Computed values

Crystal, Symmetry, Case, Theory, Remark, Result
molybdenum monocarbide (MoC), No. 187, "rhodium diffusing by the vacancy mechanism, C-substitutional, in a pair with V_C, rich limits at Δμ_i = 0 or zero vacancy formation energy, whichever is reached first, without other compounds", DFT (r2SCAN), this method missed its lab check; an upper bound; diffusion in real samples may be far faster, "activation energy of diffusion with equilibrium vacancies, Mo-rich 3.58 eV; activation energy of diffusion with equilibrium vacancies, C-rich 4.01 eV"
gaseous V(NtBu)H3, -, name: (tert-butylimido)trihydridovanadium, binary-encounter-Bethe (BEB) theory on G0W0 levels//ωB97X-D3(BJ), not checked against measurements, Maxwellian electron-impact ionization rate coefficient at T_e = 2 eV 3.9e-16 m³/s; Maxwellian electron-impact ionization rate coefficient at T_e = 3 eV 3.5e-15 m³/s; Maxwellian electron-impact ionization rate coefficient at T_e = 5 eV 2.4e-14 m³/s; Maxwellian electron-impact ionization rate coefficient at T_e = 10 eV 1.3e-13 m³/s
amorphous indium gallium zinc oxide with an atomic ratio of In:Ga:Zn = 2:1:3, -, "Ga atom (bonded to 4 O; 2.90 Å from the defect) at interstitial H (charge +1; as a hydroxyl; nearest metals Zn at 2.4 Å, Zn at 2.5 Å, Zn at 2.6 Å, Ga at 2.9 Å and Zn at 3.2 Å)", LAK on r2SCAN geometries, such values missed their lab check; a learned potential made the glass; includes a lasting rearrangement of the glass, C_Q(⁷¹Ga) -6.2 MHz
amorphous In-Zn-O with In:Zn = 2:1, -, "O atom (bonded to 1 In and 3 Zn; 2.63 Å from the defect) at an O vacancy with one H 3.3 Å away (charge -1; as H on metal; the missing O was bonded to 3 In and 1 Zn; the metals nearest to the vacant site are In at 1.8 Å, In at 1.9 Å, In at 2.0 Å, In at 3.4 Å and In at 3.5 Å)", HSE06 on r2SCAN geometries, "such values missed their lab check; a learned potential made the glass; metals trap two of the electrons, and in HSE06 such forms are almost never as stable as charge +1", NQCC C_Q for ¹⁷O 1.85 MHz
a Ga dangling bond (backed by three As) near the interface of HfO2 on GaAs(110), -, "1.0 Å into the GaAs from interface 1, the upper (110) face of GaAs against HfO2, total charge 0, reaction: Ga-H → bare Ga + H in a nearby bond", HISS + transition-state theory with a kT/h prefactor, one path at one site in one model; the bonds that change differ from those named; not checked against measurements, "lg(k_f/s⁻¹), ZPE-corrected, at 125 °C -11.5; lg(k_f/s⁻¹), ZPE-corrected, at 400 °C -1.3; decadic logarithm of the ZPVE-corrected rate constant of the reverse reaction in s⁻¹ at 125 °C 5.4; decadic logarithm of the ZPVE-corrected rate constant of the reverse reaction in s⁻¹ at 400 °C 8.7"
"polar orthorhombic (Pca21) ZrO2 with La on 3.12% of the cation sites, Sc on 3.12% of the cation sites and compensating vacancies on 1.56% of the O sites", -, "stress-free, one quasi-random Zr30LaScO63 cell, single domain, axis 1 the long one and 3 along the polarization as counted from fluorite", DFT (r2SCAN), not checked against measurements, stiffness tensor element c44 82 GPa; stiffness tensor element c55 76 GPa; stiffness tensor element c66 108 GPa
4H-carborundum, -, "C_i–P_C complex, at the h site of C, total magnetic moment 0 μ_B for q = +3 and 1 μ_B for q = +2, metastable configuration for q = +2", hybrid DFT (HSE06), "it has rearranged away from the named sites; the pair isn't bound at some charges; such barriers missed their lab check, and real ones can be far lower", "Marcus barrier for electron capture in charge state +3 0.19 eV; classical barrier for hole capture at charge state +2 (configuration-coordinate diagram) 0.27 eV; activation barrier for capture of a hole at charge +2, Marcus model 0.36 eV"
moly disilicide (MoSi2), No. 139, "hafnium diffusing by the vacancy mechanism, Mo-substitutional, in a pair with V_Mo, rich limits at Δμ_i = 0 or zero vacancy formation energy, whichever is reached first, without other compounds", PBEsol on r2SCAN geometries, the same calculation in r2SCAN missed its lab check; may not be converged with the cell's size; an upper bound; diffusion in real samples may be far faster, "activation energy of diffusion with equilibrium vacancies, Mo-rich 9.77 eV; activation energy of diffusion with equilibrium vacancies, Si-rich 7.97 eV"